The band of the symmetric C-H stretch of CH2 bonded to two C (mixed with the symmetric C-H stretch of CH2 bonded to C and Si; one mode per cell) at the reacting site after the step Si-H* + Si(nPr)(OMe)3 → Si-Si(nPr)(OMe)2* + MeOH on Si(100)-(2×1), with one H on each dimer atom (1.2 nm² cell) was studied in r2SCAN+rVV10 (remark: the product may have lower forms), where its mean length of the stretching bonds equals 1.098 Å, its Cartesian force constant between the bond's two atoms (along the bond) equals 28.0 eV/Å² and its share of the named motion in the band equals 68 %. Within rev-vdW-DF2, the band of the symmetric C-H stretch of CH3 bonded to Si (3 modes per cell) at the reacting site after the step N-H* + SiMe3(NMe2) → N-SiMe3* + HNMe2 on α-cristobalite SiO2(101) with 4.9 NH2 per nm² (1.6 nm² cell) (remark: one of several forms of this termination; the product may have lower forms) is found to have a mean length of the stretching bonds of 1.103 Å. The band of the antisymmetric Si-N stretch of N bonded to two C and Si (one mode per cell) at the reacting site after the step N-H* + SiMe2(NMe2)2 → N-SiMe(NMe2)2* + CH4 on β-Si3N4(0001) with 6.0 NH2 and 6.0 NH per nm² (1.5 nm² cell) was studied in rev-vdW-DF2 (remark: the product may have lower forms), where its mean length of the stretching bonds equals 1.750 Å. Within PBEsol, the band of the symmetric C-H stretch of CH3 bonded to Si (3 modes per cell) at the reacting site after the step Ge-H* + SiMe3(NMe2) → Ge-SiMe3* + HNMe2 on (2×1)-reconstructed Ge(100) surface with each dimer atom capped by a single H (A_cell = 1.3 nm²) (remark: the product may have lower forms) is found to have a mean length of the stretching bonds of 1.104 Å.